r2SCAN+rVV10 run on Sr2BaAsN (No. 123) finished: 5p orbital population per Ba atom (occupied states) = 5.9, centre of gravity of the occupied Ba 5p states with respect to the Fermi energy = -13.46 eV, 4s orbital population per As atom (occupied states) = 1.8, centre of gravity of the occupied As 4s states with respect to the Fermi energy = -9.98 eV, 4p orbital population per As atom (occupied states) = 4.8, centre of gravity of the occupied As 4p states with respect to the Fermi energy = -1.97 eV
r2SCAN+rVV10 run on In3PTe3 (No. 31) finished: occupied Te 5s band center relative to the valence band maximum = -11.32 eV, 5p orbital population per Te atom (occupied states) = 4.3, occupied Te 5p band center relative to the valence band maximum = -2.82 eV
r²SCAN run on ZnAs2 (No. 14) finished: DOS effective mass md* of the conduction band = 0.17 m0, effective DOS Nc (T = 300 K) = 1.8e+18 cm⁻³, energy separation between the two lowest conduction bands = 0.42 eV, mh = 0.31 m0, hole DOS mass mdh = 0.84 m0, VB effective density of states at 300 K = 1.9e+19 cm⁻³ [measured: hole mass = 2.45 m_e (monoclinic)]
r2SCAN+rVV10 run on LaCa3Te4 (No. 139) finished: average Bader volume of Ca = 14.9 Å^3, average Bader volume of La = 24.0 Å^3, average Bader volume of Te = 47.5 Å^3